Calculated properties

Au1 Nb7 (space group No. 123), under 4 GPa
functional: DFT (PBEsol)
remark: without LO-TO splitting
highest optical phonon frequency at Γ: 252 cm^-1